{"compound": "Cu3Au-type Ni3Sn", "system": "Pb_Sn, 1 out of 8", "method": "BEEF-vdW", "D(E) averaged from about 0.4 eV below to about 0.4 eV above EF [states/eV per atom]": 0.955}
{"compound": "La2ScGe2", "space_group": "#127", "system": "neutral Ge_i, periodic cell with 30 atoms", "method": "LDA", "D(E) averaged from about 0.4 eV below to about 0.4 eV above EF [states/eV per atom]": 0.788}
{"compound": "NaSr2Ta3O9", "space_group": "#164", "system": "neutral V_O (5-fold site), periodic cell with 30 atoms", "method": "HSE06", "D(E) averaged from about 0.4 eV below to about 0.4 eV above EF [states/eV per atom]": 0.238}
{"compound": "HfZr3Se6Te2", "space_group": "#156", "system": "P_Se (site 2 of 6), 1 out of 18", "method": "optB88-vdW", "D(E) averaged from about 0.4 eV below to about 0.4 eV above EF [states/eV per atom]": 0.196}
{"compound": "Ba3Sn2BiO9", "space_group": "#164", "system": "neutral V_Ba (site 2 of 2), periodic cell with 30 atoms", "method": "HSE06", "remark": "doubtful: the average over energy may be far from the value at the Fermi level itself, and can even change the other way", "D(E) averaged from about 0.4 eV below to about 0.4 eV above EF [states/eV per atom]": 0.138}
{"compound": "Sc3CoGa3Ge2", "space_group": "#157", "system": "Cu_Ge, 1 out of 6", "method": "LDA", "D(E) averaged from about 0.4 eV below to about 0.4 eV above EF [states/eV per atom]": 0.366}
{"compound": "BaAuIn3", "space_group": "#107", "method": "HLE17", "D(E) averaged from about 0.4 eV below to about 0.4 eV above EF [states/eV per atom]": 0.440}
{"compound": "W3AlO8", "space_group": "#2", "system": "S_O (site 2 of 8), 1 out of 32", "method": "PBEsol", "D(E) averaged from about 0.4 eV below to about 0.4 eV above EF [states/eV per atom]": 0.308}
{"compound": "Ta5Nb3C2N2", "space_group": "#156", "system": "Hf_Nb (site 1 of 3), 1 out of 12", "method": "r2SCAN+rVV10", "D(E) averaged from about 0.4 eV below to about 0.4 eV above EF [states/eV per atom]": 0.355}
{"compound": "Pt5NiAs", "space_group": "Pmmm", "system": "Pb substituting for As, 1 in 4", "method": "HISS", "D(E) averaged from about 0.4 eV below to about 0.4 eV above EF [states/eV per atom]": 0.338, "net spin magnetic moment per cell [μB]": 0.000, "largest single-site spin moment (m_max) [μB]": 1.679}
{"compound": "Ba4SrSn3O12", "space_group": "Im-3m", "method": "vdW-DF-C09", "D(E) averaged from about 0.4 eV below to about 0.4 eV above EF [states/eV per atom]": 0.755}
{"compound": "Ag2SnSb", "space_group": "#11", "system": "neutral Sn_Ag (site 2 of 2), periodic cell with 32 atoms", "method": "LDA", "D(E) averaged from about 0.4 eV below to about 0.4 eV above EF [states/eV per atom]": 0.383}
{"compound": "famatinite-type Cu3SbSe4", "method": "LDA", "D(E) averaged from about 0.4 eV below to about 0.4 eV above EF [states/eV per atom]": 0.373}
{"compound": "Zr4V4RuNi3", "space_group": "#38", "system": "neutral H_i, periodic cell with 36 atoms", "method": "r2SCAN+rVV10", "D(E) averaged from about 0.4 eV below to about 0.4 eV above EF [states/eV per atom]": 0.984}
{"compound": "D03 Cu3Al", "system": "Sc_Al, 1 out of 8", "method": "r2SCAN", "D(E) averaged from about 0.4 eV below to about 0.4 eV above EF [states/eV per atom]": 0.281}
{"compound": "MnFe9Co2", "space_group": "#123", "method": "r2SCAN-L", "D(E) averaged from about 0.4 eV below to about 0.4 eV above EF [states/eV per atom]": 0.685, "spin polarisation near the Fermi level [%]": 19.68, "largest single-site spin moment (m_max) [μB]": 2.611}
{"compound": "Sr2Pd3Ge", "space_group": "#166", "system": "neutral Pd_Ge, periodic cell with 24 atoms", "method": "LDA", "D(E) averaged from about 0.4 eV below to about 0.4 eV above EF [states/eV per atom]": 0.386}
{"compound": "Al4SiN2S", "space_group": "Fmm2", "method": "r2SCAN", "D(E) averaged from about 0.4 eV below to about 0.4 eV above EF [states/eV per atom]": 0.182}
{"compound": "Ge3SiC4", "space_group": "#6", "method": "PBEsol", "D(E) averaged from about 0.4 eV below to about 0.4 eV above EF [states/eV per atom]": 0.220}
{"compound": "Hf3RhCoCuAl3", "space_group": "P-6", "system": "neutral Rh-on-Al antisite, 27-atom cell", "method": "HSE06", "D(E) averaged from about 0.4 eV below to about 0.4 eV above EF [states/eV per atom]": 0.359}
{"compound": "Zr2TiN2", "space_group": "#12", "system": "neutral Ti_Zr (4-fold site), periodic cell with 30 atoms", "method": "LDA", "D(E) averaged from about 0.4 eV below to about 0.4 eV above EF [states/eV per atom]": 0.476}
{"compound": "BaCaGa2Si2", "space_group": "#194", "system": "neutral V_Si, periodic cell with 36 atoms", "method": "LDA", "D(E) averaged from about 0.4 eV below to about 0.4 eV above EF [states/eV per atom]": 0.438}
{"compound": "Pd5SnSi", "space_group": "P4/mmm", "system": "Ge substituting for Si, 1 in 4", "method": "HSE12s", "D(E) averaged from about 0.4 eV below to about 0.4 eV above EF [states/eV per atom]": 0.171}
{"compound": "MgLaCu2Ga2", "space_group": "#12", "system": "neutral V_La, periodic cell with 24 atoms", "method": "r2SCAN+SOC", "D(E) averaged from about 0.4 eV below to about 0.4 eV above EF [states/eV per atom]": 0.484}
{"compound": "TaW7", "space_group": "#200", "system": "Hf_Ta, 1 out of 8", "method": "optB88-vdW", "remark": "doubtful", "D(E) averaged from about 0.4 eV below to about 0.4 eV above EF [states/eV per atom]": 0.526}
{"compound": "Cr2GaC MAX phase", "system": "Sc_Cr, 1 out of 16", "method": "PBEsol", "remark": "doubtful", "D(E) averaged from about 0.4 eV below to about 0.4 eV above EF [states/eV per atom]": 0.823, "spin polarisation near the Fermi level [%]": 8.86, "net spin magnetic moment per cell [μB]": 4.278, "largest single-site spin moment (m_max) [μB]": 0.635}
{"compound": "ScTi2Al4", "space_group": "#139", "system": "neutral Al_Ti, periodic cell with 28 atoms", "method": "HSE06", "D(E) averaged from about 0.4 eV below to about 0.4 eV above EF [states/eV per atom]": 0.555}
{"compound": "Sr3MgP", "space_group": "Pm-3m", "system": "neutral Mg-on-Sr antisite, 40-atom cell", "method": "PBEsol", "D(E) averaged from about 0.4 eV below to about 0.4 eV above EF [states/eV per atom]": 0.886}
{"compound": "Ti2Bi", "space_group": "#139", "system": "Sn_Bi, 1 out of 10", "method": "PBEsol", "D(E) averaged from about 0.4 eV below to about 0.4 eV above EF [states/eV per atom]": 1.206}
{"compound": "A15 V3Au", "space_group": "Pm-3n", "system": "Cr substituting for V, 1 in 24", "method": "LDA", "D(E) averaged from about 0.4 eV below to about 0.4 eV above EF [states/eV per atom]": 1.399, "spin polarisation near the Fermi level [%]": -0.23, "largest single-site spin moment (m_max) [μB]": 0.784}
{"compound": "GeSiCSn", "space_group": "#6", "method": "r2SCAN", "D(E) averaged from about 0.4 eV below to about 0.4 eV above EF [states/eV per atom]": 0.136}
{"compound": "HfZr3S6", "space_group": "#12", "system": "C_S (site 2 of 2), 1 out of 18", "method": "HSE06", "remark": "doubtful: the cells may differ in a second way, such as a distortion that only some of them made, so their differences needn't come from the stated change", "D(E) averaged from about 0.4 eV below to about 0.4 eV above EF [states/eV per atom]": 0.225}